Cu4TiSe4 [I-42m] by DFT (r2SCAN) (remark: signs depend on the cell's orientation) => second-harmonic coefficient (d14) -114 pm/V
AsCdPSn [I2₁2₁2₁] by r2SCAN + spin-orbit coupling (remark: The undoped crystal's own electrons and holes change the coefficient by 10 μV/K or more up to 10¹⁸ per cm³ at 600 K and up to 10¹⁹ at 900 K, and the second set's often at heavier doping and lower temperature too. Those values, of which some even have their sign reversed, hang on the gap, and on giving electrons and holes the same relaxation time. r2SCAN usually makes a gap too narrow. HSE06 gives these bands a gap of 0.75 eV) => undoped conductivity over relaxation time (c, 300 K) 0.00058 ×10¹⁸ per Ω m s, undoped conductivity over relaxation time (c, 600 K) 0.072 ×10¹⁸ per Ω m s, undoped conductivity over relaxation time (c, 900 K) 0.44 ×10¹⁸ per Ω m s
O₈V₃Zn [Cm] by r2SCAN+U => net moment 0.08 μB per atom
CeMg2Si2-type As₂BaPd₂ by DFT (r2SCAN) => mean phonon frequency (Ba) 79 cm-1, mean phonon frequency (Pd) 101 cm-1, mean phonon frequency (As) 148 cm-1
2H-tin disulfide [P3̄m1], holes by HSE06 + spin-orbit coupling => Seebeck coefficient at 300 K (doping 1e+21 per cm³) 145 μV/K
RbReO4 [I41/a], holes by r2SCAN + spin-orbit coupling (remark: The holes are so heavy that they may hop rather than move in bands, which the calculation assumes) => Seebeck coefficient at 600 K (doping 1e+18 per cm³) 880 μV/K, Seebeck coefficient at 600 K (doping 1e+19 per cm³) 681 μV/K, Seebeck coefficient at 600 K (doping 1e+20 per cm³) 483 μV/K, Seebeck coefficient at 600 K (doping 1e+21 per cm³) 285 μV/K
SrMnAsF [P4/nmm] by DFT (r2SCAN) => mean phonon frequency (Sr) 126 cm-1, mean phonon frequency (Mn) 176 cm-1, mean phonon frequency (As) 154 cm-1, mean phonon frequency (F) 251 cm-1
lithium permanganate [Cmcm], T = 300 K by DFT (r2SCAN) => lattice thermal conductivity within one 100 nm grain (a) 2.2 W/(m K), lattice thermal conductivity within one 100 nm grain (b) 1.4 W/(m K), lattice thermal conductivity within one 100 nm grain (c) 1.1 W/(m K)
Co₅Ga₄Mn [P4/mmm] by DFT (r2SCAN) => mean phonon frequency (Mn) 236 cm-1, mean phonon frequency (Co) 203 cm-1, mean phonon frequency (Ga) 191 cm-1
RhSnTe [P2₁/c], T = 300 K by DFT (r2SCAN) => median free path (heat carriers) 78 nm, median speed (heat carriers) 2.2 km/s, median lifetime (heat carriers) 31 ps
triclinic samarium borate by DFT (r2SCAN) => strongest infrared line 1338 cm-1, strongest infrared line's intensity 1049 km/mol, total infrared intensity 4525 km/mol, highest polar longitudinal frequency 1463 cm-1
beta′-Mg₉Si₅, holes by r2SCAN + spin-orbit coupling (remark: The undoped crystal's own electrons and holes change the coefficient by 10 μV/K or more up to 10¹⁹ per cm³ at 300 K, up to 10¹⁹ at 600 K and up to 10²⁰ at 900 K, and the second set's often at heavier doping and lower temperature too. Those values, of which some even have their sign reversed, hang on the gap, and on giving electrons and holes the same relaxation time. r2SCAN usually makes a gap too narrow. HSE06 gives these bands a gap of 0.17 eV) => highest power factor over relaxation time (with a coefficient of at least 100 microvolt per K, 300 K) 4.9 ×10¹⁰ W/(m K² s), highest power factor over relaxation time (with a coefficient of at least 100 microvolt per K, 600 K) 41 ×10¹⁰ W/(m K² s)
AlCY [Cmcm] by r2SCAN+rVV10 => percent change of axes for 1 percent of volume (a) 0.19, percent change of axes for 1 percent of volume (b) 0.48, percent change of axes for 1 percent of volume (c) 0.33
AsCaNaO₄ [Pnma], T = 600 K by DFT (r2SCAN) => frequency below which heat is carried (50%) 59 cm-1, frequency below which heat is carried (90%) 142 cm-1
hexagonal yttrium phosphate [P6₂22], T = 600 K by DFT (r2SCAN) => lattice thermal conductivity (a) 1.8 W/(m K), lattice thermal conductivity (b) 1.8 W/(m K), lattice thermal conductivity (c) 2.7 W/(m K)
NbOF3 [Cmcm] by r2SCAN+rVV10 => energy above hull 0.0 meV/atom, cohesive energy 5.75 eV/atom, density 4.30 g/cm³